Simulation summary

r2SCAN predicts that Mn1 Pd12 Zr3 [P4/mmm] has a formation energy of -0.74 eV per atom.